Computed values

With PET-OMat-S (machine-learned potential), we obtain for Hf2Ti2In (space group No. 59) (periodic 2/2 multilayer) a ΔEf of -0.06 eV per atom. Calculations on WB4 (space group Immm) with RPA@r2SCAN yield a ΔEf of -0.10 eV per atom.